Calculated properties

TaMn₂Ga in P4/mmm, #123, Ti_Ta, 1 of 8 replaced | DFT (PBEsol) | density of states within about 0.4 eV of the Fermi energy 0.689 states/eV per atom | spin polarization near EF -57.62 % | total spin moment ms of the cell 17.51 μ_B | maximum spin magnetic moment on a single atom 1.354 μ_B
(010) TiMo₂NbC₄ surface in C2/m, #12, 6.1 Å thick layer | r2SCAN meta-GGA | average distance from each atom to its closest neighbor 2.039 Å | distance between the top and bottom atomic planes of the slab 4.666 Å | shortest interatomic distance 1.990 Å
(001) PdAgF₄ surface in P2₁/c, #14, 5.6 Å thick layer | HISS+SOC (remark: doubtful: a missing or small moment may come from starting with too little spin, or none) | theoretical band gap Eg 0.00 eV
In8P3Sb5 in R3m, neutral P vacancy (site 2 of 3), 48-atom cell, from the pure elements | r2SCAN+D4+SOC (remark: doubtful: it includes the strain energy of another functional's geometry) | formation energy 2.32 eV
(11-20) RbGaPH surface in P3m1, #156, 3.9 Å thick layer | r2SCAN meta-GGA | E_surf 0.39 J m-2
SrCuBi in P4/nmm, #129, Ba_Sr, Ba doping level: 12.5% | r2SCAN meta-GGA | a-axis length 4.777 Å | unit-cell parameter c 7.280 Å | mean distance between the dopant and its 10 nearest neighbours 3.439 Å | volumetric strain based on volume per atom 1.576 %
V3Mn4Si in R-3m, W substituting for V (8-fold site), 1 in 12 | DFT (PBEsol) | a-axis length 3.992 Å | unit-cell parameter c 19.68 Å | mean distance between the dopant and its 8 nearest neighbours 2.466 Å | volumetric strain based on volume per atom 0.918 %
(100) TiSi surface in Cmmm, #65, 9.0 Å thick layer | HSEsol | density of states within about 0.2 eV of the Fermi energy 0.516 states/eV per atom
(001) clinopyroxene MnGeO₃ surface, 7.7 Å thick layer | PBEsol+DMFT (remark: not the ground state) | maximum dynamically screened moment of a d shell in the paramagnetic state 4.883 μ_B | maximum instantaneous local moment of a d shell 4.895 μ_B
Cd₂Zn₄S₃Te₃ in P3m1, #156 | HSE06 hybrid DFT | a-axis length 4.191 Å | unit-cell parameter c 20.69 Å
Fe₃InPb₂ in Cmmm, #65 | r2SCAN meta-GGA | density of states within about 0.4 eV of the Fermi energy 0.556 states/eV per atom | spin polarization near EF -29.25 % | Hill-averaged shear modulus GH 39.79 GPa | polycrystalline Young's modulus (Hill) 101.3 GPa | maximum spin magnetic moment on a single atom 2.795 μ_B | Voigt-Reuss-Hill Poisson ratio ν_VRH 0.273
Nb₆WZn in I4/mmm, #139 | MS-PBEl | density of states within about 0.4 eV of the Fermi energy 0.984 states/eV per atom
wurtzite GaP in P63mc, Ni substituting for Ga, 1 in 18 | PBEsol+DMFT | maximum dynamically screened moment of a d shell in the paramagnetic state 0.286 μ_B | maximum instantaneous local moment of a d shell 0.987 μ_B
ZrVO₄ in P2/c, #13, Cuᵢ⁰, 24 atoms per supercell | N12 | theoretical highest occupied to lowest unoccupied eigenvalue gap 0.000 eV
Au₂Ga₂Sb in P6₃/mmc, #194 | r2SCAN+SOC | density of states within about 0.4 eV of the Fermi energy 0.342 states/eV per atom
ZnMoO4 in P2/c, Au substituting for Mo, 1 in 4 | SOGGA11 | total spin moment ms of the cell 1 μ_B | maximum spin magnetic moment on a single atom 0.252 μ_B
NiAg₂CuO₄ in P2/m, #10, Fe_Ni, 1 of 4 replaced | HSE06 hybrid DFT | density of states within about 0.4 eV of the Fermi energy 0.005 states/eV per atom | total spin moment ms of the cell 6 μ_B | maximum spin magnetic moment on a single atom 1.945 μ_B
(110) La₂Ti₂O₇ surface in C2/m, #12, 17.3 Å thick layer | HSE06 hybrid DFT | E_surf 0.77 J m-2
Ti3Co2IrRh3Al3 in Imm2 | HSE06 hybrid DFT | density of states within about 0.4 eV of the Fermi energy 0.243 states/eV per atom | mixing energy relative to TiIrRhAl and TiCoRhAl in the I-4m2 structure 132.0 meV/atom
MoW6Al in C2/m | r2SCAN meta-GGA | average volume per atom 15.7 Å3/atom
Cu₃VS₂Se₂ in Cmm2, #35 | DFT (PBEsol) | hole effective mass mh* harmonically averaged over directions 0.576 m_e
Sc₂Ni₃Sn₂ in R3m, #160, V_Ni⁰ (11-fold site), 28-atom simulation cell, with respect to the elemental phases | DFT-LDA (remark: doubtful: it includes the strain energy of another functional's geometry) | formation energy 0.77 eV
TiCu₂Al in P4mm, #99, V_Cu⁰ (next to 1 Al, 4 Cu and 4 Ti), 48 atoms per supercell | DFT (PBEsol) | density of states within about 0.4 eV of the Fermi energy 0.485 states/eV per atom
ordered Mg₀.₅Cd₀.₅S₀.₅Se₀.₅ in Pm, #6, V_Se⁰ (next to 3 Cd and 1 Mg), 32-atom simulation cell, with respect to the elemental phases | DFT-LDA (remark: doubtful: it includes the strain energy of another functional's geometry) | formation energy 3.17 eV